Q: What does PBEsol give for Sn at the Mg position (Sn$_\text{Mg}$) in magnesium oxide (electrically neutral)?
A: The onsite force constant Φ$_{ii}$ of the tin atom along any direction is 13.3 eV/Å².